initially adsorbate-free Mo(110) slab with Br added at an areal density of 3.6 nm⁻², recoil ejection of Br from the surface, 4.458 eV Br recoil perpendicular to and away from the surface, outermost site, 3 Br–Mo surface bonds, cell area 0.84 nm², 0 K, one run / r²SCAN molecular dynamics / local magnetic moment in the atomic spheres of the Br at 16.5 fs: 0.00 μB / local magnetic moment in the atomic spheres of the Br at 35.34 fs: 0.00 μB / local magnetic moment in the atomic spheres of the Br at 53.53 fs: 0.00 μB / local magnetic moment in the atomic spheres of the Br at 79.4 fs: 0.00 μB / local magnetic moment in the atomic spheres of the Br at 110.61 fs: 0.00 μB / local magnetic moment in the atomic spheres of the Br at 140.23 fs: 0.00 μB
initially adsorbate-free Cu(110) slab with Br added at an areal density of 8.4 nm⁻², recoil ejection of Br from the surface, 3.157 eV Br recoil perpendicular to and away from the surface, site 0.16 Å below the outermost atom, 5 Br–Cu surface bonds, cell area 0.72 nm², 0 K, one run / r²SCAN molecular dynamics (remark: may be off, as the trajectory didn't conserve energy well) / local magnetic moment in the atomic spheres of the Br at 21.55 fs: 0.00 μB / local magnetic moment in the atomic spheres of the Br at 39.99 fs: 0.00 μB / local magnetic moment in the atomic spheres of the Br at 65.42 fs: 0.00 μB / local magnetic moment in the atomic spheres of the Br at 95.85 fs: 0.00 μB / local magnetic moment in the atomic spheres of the Br at 125.35 fs: 0.00 μB / local magnetic moment in the atomic spheres of the Br at 167.2 fs: 0.00 μB